[GGA-PBEsol] tetragonal TiZrPb2O6 [#99], -2% biaxial strain in the (001) plane: directionally averaged hole effective mass (harmonic mean) = 0.491 m₀, strain energy per atom = 5.014 meV/atom, mean biaxial stress (tension positive) = -2.699 GPa
[RPBE] RhIrO4 [Pmn21], +1.5% uniaxial strain along [100]: average DOS within approximately ±0.4 eV of the Fermi level = 0.514 states/eV per atom
[LDA] thortveitite-type In2Si2O7 (remark: doubtful): directionally averaged hole effective mass (harmonic mean) = 2.045 m₀
[GGA-PBEsol] InAlSb2 [P3m1]: bulk modulus B = 48 GPa
[HSEsol] CdPtF6 [R-3], on the lattice of ZnPtF6: computed Eg (direct) = 4.385 eV
[GGA-PBE] rhombohedral CoFeSi4 [#166], -2.4% biaxial strain in the (0001) plane (remark: doubtful): strain energy per atom = 10.92 meV/atom
[PBE+U] monoclinic VCrCo2O6 [#5]: computed k-mesh bandgap (can be wider than the actual bandgap, values under 0.1 eV given as 0) = 1.01 eV
[r²SCAN] orthorhombic TiSrO3 [#38] (remark: doubtful: it includes the strain energy of another functional's geometry): total-energy difference E − E_P4mm = -0.08 meV/atom